First-principles data

[PET-OMat-S (machine-learned potential)] AgBrCl, neutral point defect V_Ag in a sheet, 36-atom simulation cell, with respect to the elemental phases: defect formation energy = 1.46 eV
[HSE06] (11-20) Eu2H3Br surface [P-3m1, no. 164], 4.0 Å thin film: largest spin moment on one atom = 6.726 μB
[r²SCAN-L] NbW3Si8 [P4/mmm, no. 123], point defect Sb_Si (site 4 of 4), 1/32 substitution: density of states within about 0.4 eV of the Fermi level = 0.197 states/eV per atom
[PBEsol] In7As5Sb2 [Immm], neutral Sb vacancy, 28-atom cell, from the pure elements: defect formation energy = 0.30 eV
[r2SCAN] scheelite-type CaMoO4, point defect Ti_Mo, 1/8 substitution: net spin moment of the cell = 2.001 μB, largest spin moment on one atom = 0.358 μB
[r2SCAN] InGa2Te3, neutral point defect Ga_Te (site 6 of 6) in a sheet, calculated in a cell of 36 atoms (remark: doubtful): net spin moment of the cell = 1 μB
[N12] Sc2CrIr5B2 [P4/mbm, no. 127], vanadium replacing chromium, 1/4 substitution (remark: doubtful: it includes the strain energy of another functional's geometry): substitution energy = -1.01 eV
[PET-OMAD-S (machine-learned potential)] (001) AuAsTe surface [C2/m, no. 12], 13.1 Å thin film: surface energy = 0.21 J/m²